First-principles data

Calculations on inverse perovskite Ba$_3$GeO (Pnma, #62) with MACE-MPA-0 (machine-learned potential) yield an atomic volume of 32.0 Å³/atom.
Calculations on the (1 1 0) facet of MgHgSe$_2$ (I$\bar{4}$2d, #122) (8.5 Å thick) with r2SCAN yield a valence band maximum below the vacuum level of 6.11 eV.
Calculations on the (010) surface of Pb3S2Se (P21/m) (4.2 Å film) with PET-MAD-S 1.6 (machine-learned potential) yield a surface energy per unit area of 0.22 J/m2.
With r2SCAN, we obtain for the (1 0 0) facet of ZrV$_2$B$_2$ (I4/mmm, #139) (10.2 Å thick) (remark: doubtful: it includes the strain energy of another functional's geometry) a surface energy per unit area of 3.21 J/m2.
Calculations on W$_2$SeTe$_3$ (P$\bar{3}$m1, #164) with r2SCAN yield a calculated largest energy gap near the Fermi level of 0.559 eV and a calculated occupied-unoccupied gap of 0.559 eV.
With HSE06, we obtain for the (1 1 1) facet of Y$_2$FeGa$_6$ (Fm$\bar{3}$m, #225) (4.9 Å thick) a net spin moment of 0.24 μB/atom.
With HSEsol, we obtain for Ge$_{\mathrm{i}}$[0] in CaCoNiGe$_2$ (I$\bar{4}$m2, #119) (supercell size: 25 atoms) an electronic density of states near the Fermi level (within about 0.4 eV) of 0.280 states/eV per atom, a spin polarisation near the Fermi level of 13.33 %, a net μ$_{spin}$ per cell of 7.126 Bohr magnetons and a highest spin magnetic moment among all atomic sites of 1.627 Bohr magnetons.
Calculations on Ba2Ir3O8 (C2/m) with r2SCAN+D3(BJ)-ATM (remark: doubtful: it includes the strain energy of another functional's geometry) yield a ΔH$_f$ of -1.60 eV atom⁻¹.
With PBEsol, we obtain for a neutral Al-on-Ag antisite (next to 2 Ag, 5 Al and 5 Co) in Co3Ag2Al3 (C2) (32-atom cell, from the pure elements) an E$_{form}$ of -0.98 eV.
Calculations on the (1 0 0) facet of Ta$_3$NbN$_4$ (Imm2, #44) (5.9 Å thick) with PBEsol yield an average distance from each atom to its closest neighbor of 2.100 Å, a vertical distance between the film's topmost and bottommost nuclei of 4.222 Å and a shortest nearest-neighbor distance of 2.037 Å.
With N12, we obtain for CoNi$_4$Ag$_3$ (Cmmm, #65) (remark: doubtful: the cell and its end members may not have kept one structure) an energy of mixing ΔE$_{mix}$ (reference states: Ni$_5$Ag$_3$ and Co$_5$Ag$_3$, both in space group Cmmm) of -4.348 meV atom⁻¹.
With PBEsol, we obtain for Al$_{\mathrm{W}}$[0] in Nb$_6$WAl (Pm$\bar{3}$, #200) (32-atom cell, chemical potentials of the pure elements) an E$_{form}$ of -0.86 eV.
Calculations on a sheet of HfZr$_2$S$_6$ (R$\bar{3}$, #148) (2 layers thick) with r2SCAN+D3(BJ) yield a valence band maximum below the vacuum level of 6.75 eV.
With PBEsol, we obtain for MnAl$_3$ (P4$_2$/mnm, #136) an atomic volume of 15.9 Å³/atom.
Calculations on the (0 1 0) facet of Au$_6$Ag$_2$In (C2/m, #12) (4.2 Å thick) with PET-OMAD-S (machine-learned potential) yield a surface energy per unit area of 1.09 J/m2.
Calculations on Au$_{\mathrm{Ag}}$ (14-fold site) in Sc$_4$ZrAg$_3$ (P4/mmm, #123) (substitution level 1/12) with SOGGA11 (remark: doubtful: it includes the strain energy of another functional's geometry) yield a substitutional energy of -1.22 eV.
With PBEsol, we obtain for BaMg$_2$Au (R3m, #160) a θ$_D$^el of 168.7 K.
With MACE-MPA-0 (machine-learned potential), we obtain for the (3 1 1) facet of L12 Pt$_3$In (6.0 Å thick) a surface energy per unit area of 1.60 J/m2.
With r2SCAN, we obtain for Mg$_2$PbF$_6$ (P$\bar{3}$1m, #162) a lattice parameter along the a axis of 5.252 Å, a lattice parameter c of 5.211 Å, a density ρ of 4.933 g cm⁻³, an average distance from each atom to its closest neighbor of 2.035 Å and a shortest nearest-neighbor distance of 1.979 Å.
With LDA, we obtain for V$_{\mathrm{Se}}$[0] (site 2 of 5) in W$_3$MoSe$_5$Te$_3$ (P1, #1) (24-atom cell, chemical potentials of the pure elements) (remark: doubtful: it includes the strain energy of another functional's geometry) an E$_{form}$ of 3.45 eV.
With r2SCAN, we obtain for the (1 1 0) facet of VWPd$_4$ (P4/mmm, #123) (5.8 Å thick) an electronic density of states near the Fermi level (within about 0.2 eV) of 0.881 states/eV per atom.
With HSE06, we obtain for W2Mo4C5Si (P3m1) an electronic density of states near the Fermi level (within about 0.4 eV) of 0.244 states/eV per atom, a polycrystalline shear modulus in the Voigt-Reuss-Hill approximation of 226.2 GPa, an E$_{VRH}$ of 560.9 GPa, an elastic modulus C$_{11}$ of 590.5 GPa, an elastic modulus C$_{12}$ of 251.0 GPa and an elastic modulus C$_{13}$ of 195.8 GPa.
Calculations on CsHO (Pnma, #62) with SevenNet-l3i5 (machine-learned potential) yield an atomic volume of 20.8 Å³/atom.
With HSE06, we obtain for Zn$_{\mathrm{Ga}}$ in Mg$_3$GaSn$_4$ (Pmmm, #47) (substitution level 1/4) (remark: doubtful) an electronic density of states near the Fermi level (within about 0.4 eV) of 0.338 states/eV per atom.